Simulation summary

When tetragonal BaTiN2 [#122] is calculated with HSEsol, the net spin moment is 0.00 Bohr magnetons per atom.
When rhombohedral MgTcO3 [#148] is calculated with r2SCAN, the theoretical density is 5.29 g cm⁻³, the formation energy with respect to competing phases is 10 meV/atom and the cohesive energy is 5.48 eV atom⁻¹.
We ran r2SCAN+rVV10 on triclinic Mn3Ti2V3O12 [#1] and found that its average volume per atom is 10.3 Å³ per atom.
When rhombohedral Fe2Ga2S5 [#166] is calculated with r2SCAN+rVV10, the theoretical density is 4.00 g cm⁻³ and the cohesive energy is 4.12 eV atom⁻¹.
When quadruple perovskite CaCu3Fe4O12 [#204] is calculated with r2SCAN, the net spin moment is 0.65 Bohr magnetons per atom.
We ran r2SCAN on tetragonal ThMnCuGe2 [#119] and found that its largest atomic magnetic moment is 3.49 Bohr magnetons and its absolute value of the spin polarization at EF is 32 %.
We ran PBE on cubic Na3NbTe4 [#215] and found that its computed direct gap Eg^dir is 1.76 eV.
We ran HSE06 on cubic K2TlBiCl6 [#225] and found that its computed direct gap Eg^dir is 2.44 eV and its computed band-gap energy (incl. SOC) is 1.08 eV.
We ran HSE06 on tetragonal CsRbCl2 [#123] and found that its computed direct gap Eg^dir is 6.63 eV.
When rhombohedral SrCo12B6 [#166] (double counting: fixed, kelvin: 600) is calculated with PBEsol+DMFT at 600 K with a fixed double counting, the DMFT magnetic-ion character of the band-edge states (lesser of the two edge values, 0 if there is no gap or a broad band defines it) is 0.0 %.
We ran r2SCAN+rVV10 on Cu3W2Cl9 [P1] and found that its largest atomic magnetic moment is 1.22 Bohr magnetons, its saturation magnetic polarisation Js is 0.00 T and its lowest energy among non-FM spin configurations, referenced to FM is -113 meV per magnetic atom.
When tetragonal LaScSb [#139] (element: F) is calculated with r2SCAN+rVV10, the abs(ΔV) per F atom added is 4.1 Å3.
When BaMnO2 [Cmcm] is calculated with r2SCAN+rVV10, the ΔHf is -2.44 eV atom⁻¹.
When orthorhombic IrSeBr [#62] is calculated with r2SCAN+rVV10, the net spin moment is 0.00 Bohr magnetons per atom.
When tetragonal KNaSb2O6 [#121] is calculated with r2SCAN+rVV10, the ΔHf is -1.76 eV atom⁻¹.
We ran HSE06 on hexagonal CsCu3S4 [#191] and found that its computed band gap is 0.00 eV.
When tetragonal potassium tetrachloroferrate(III) [#82] is calculated with r2SCAN+U, the theoretical density is 2.22 g cm⁻³ and the formation energy with respect to competing phases is 25 meV/atom.
We ran r2SCAN+rVV10 on Cs2Ni3Se4 [Fmmm] and found that its net spin moment is 0.00 Bohr magnetons per atom.
We ran LDA against the same mixture on triclinic OsGe4P4 [#1] (compare: mixture) and found that its formation energy with respect to competing phases (LDA) is 47 meV/atom.
When orthorhombic LuAgSe2 [#19] is calculated with DD-r2SCANH with spin-orbit coupling, the Eg^dir − Eg (DD-r2SCANH) is 0.00 eV.
We ran r2SCAN on tetragonal GdPd2Si2 [#139] and found that its B0 is 139 GPa.
When tetragonal KZn2As2 [#139] is calculated with r2SCAN+rVV10, the B0 is 37 GPa.
We ran r2SCAN+rVV10 on monoclinic vanadium(V) oxide [#12] (element: Li) and found that its average Li insertion potential is 3.76 V and its gravimetric capacity when filled with Li is 72 mAh/g.
We ran r2SCAN on cubic platinum hydride [#216] and found that its theoretical density is 16.76 g cm⁻³, its formation energy with respect to competing phases is 133 meV/atom and its DOS(EF) is 0.23 per eV per atom.
When rhombohedral Co3SnGeS2 [#166] is calculated with r2SCAN, the net spin moment is 0.14 Bohr magnetons per atom.
When BaPb2F6 [P-3m1] is calculated with PBE0, the ΔHf is -2.96 eV atom⁻¹.
When orthorhombic IrAsTe [#31] is calculated with r2SCAN+D4, the first-step O2 uptake by mass is 6.1 %.
When Sr2CaTeO6 [Fm-3m] is calculated with HSE06, the computed direct gap Eg^dir is 5.32 eV.
Measurements on CoTiO3 (R-3) find a density of 5 g/cm³. When rhombohedral cobalt(II) titanate [#161] is calculated with r2SCAN, the theoretical density is 5.05 g cm⁻³, the formation energy with respect to competing phases is 23 meV/atom and the cohesive energy is 6.04 eV atom⁻¹.
Experimentally, Be2SiO4 (R-3) has a formation enthalpy of -2144.3 kJ/mol (298 K). We ran r2SCAN on rhombohedral beryllium silicate [#148] and found that its ΔHf is -3.01 eV atom⁻¹.
When orthorhombic Li2MgS2 [#33] is calculated with r2SCAN, the average volume per atom is 18.0 Å³ per atom.
When (SOCl2)(Cl2) [Cm] is calculated with r2SCAN+D4, the net spin moment is 0.00 Bohr magnetons per atom.